{"compound": "InAl2AsBi2", "space_group": "P3m1", "method": "DFT-PBEsol", "enthalpy of formation [eV per atom]": 0.0}